Calculated properties

[optB88-vdW on rev-vdW-DF2 geometries] bare W(110), ordered monolayer of the phosphonic acid C11H25O4P (R-PO(OH)2 → RPO3H* + ½ H2, R = 11-hydroxyundecyl), 3.54 molecules per nm², 1 per cell (remark: not checked against measurements; noisy by about 0.05 eV): work function of the surface without the monolayer = 5.06 eV
[optB88-vdW on rev-vdW-DF2 geometries] clean Mo(110) single-crystal surface, ordered monolayer of the thiol C10H5F17S (R-SH → RS* + ½ H2, R = 1H,1H,2H,2H-perfluorodecyl), 2.86 molecules/nm², 1 per cell (remark: not checked against measurements; noisy by about 0.05 eV): work function of the surface without the monolayer = 4.84 eV
[optB88-vdW on rev-vdW-DF2 geometries] clean Cu(111) single-crystal surface, ordered monolayer of the alcohol C18H38O (R-OH → RO* + ½ H2, R = octadecyl), 4.55 molecules/nm², 1 per cell (remark: not checked against measurements; noisy by about 0.05 eV): work function of the surface without the monolayer = 5.08 eV
[BEEF-vdW on rev-vdW-DF2 geometries] clean Au(111) single-crystal surface, ordered monolayer of the thiol C12H10S (R-SH → RS* + ½ H2, R = biphenyl-4-yl), 3.92 molecules/nm², 2 per cell (remark: not checked against measurements; without the herringbone reconstruction): work function of the surface without the monolayer = 5.39 eV
[optB88-vdW on rev-vdW-DF2 geometries] unmodified TiN (100) surface, ordered monolayer of the sulfonic acid C12H26O3S (R-SO3H → RSO3* + ½ H2, R = dodecyl), 3.2 molecules/nm², 2 per cell (remark: not checked against measurements; noisy by about 0.05 eV): work function of the surface without the monolayer = 3.19 eV
[optB88-vdW on rev-vdW-DF2 geometries] clean Co(0001) single-crystal surface, ordered monolayer of the carboxylic acid C13H26O2 (R-COOH → RCOO* + ½ H2, R = dodecyl), 4.76 molecules/nm², 1 per cell (remark: not checked against measurements; noisy by about 0.05 eV): work function of the surface without the monolayer = 5.24 eV
[BEEF-vdW on rev-vdW-DF2 geometries] clean Ag(111) single-crystal surface, ordered monolayer of the thiol C2H6S (R-SH → RS* + ½ H2, R = ethyl), 5.56 molecules/nm², 2 per cell (remark: not checked against measurements): work function of the surface without the monolayer = 4.65 eV
[optB88-vdW on rev-vdW-DF2 geometries] clean Pt(111) single-crystal surface, ordered monolayer of the thiol C12H26S (R-SH → RS* + ½ H2, R = dodecyl), 5 molecules/nm², 1 per cell (remark: not checked against measurements; noisy by about 0.05 eV): work function of the surface without the monolayer = 5.99 eV
[optB88-vdW on rev-vdW-DF2 geometries] clean Rh(111) single-crystal surface, ordered monolayer of the phosphonic acid C12H27O3P (R-PO(OH)2 → RPO3H* + ½ H2, R = dodecyl), 3.22 molecules/nm², 1 per cell (remark: not checked against measurements; noisy by about 0.05 eV): work function of the surface without the monolayer = 5.47 eV
[optB88-vdW on rev-vdW-DF2 geometries] bare Ta(110), ordered monolayer of the phosphonic acid C12H27O3P (R-PO(OH)2 → RPO3* + H2, R = dodecyl), 5.21 molecules per nm², 2 per cell (remark: not checked against measurements; noisy by about 0.05 eV): work function of the surface without the monolayer = 4.99 eV
[optB88-vdW on rev-vdW-DF2 geometries] clean Ru(0001) single-crystal surface, ordered monolayer of the thiol C6H6S (R-SH → RS* + ½ H2, R = phenyl), 3.17 molecules/nm², 1 per cell (remark: not checked against measurements; noisy by about 0.05 eV): work function of the surface without the monolayer = 5.32 eV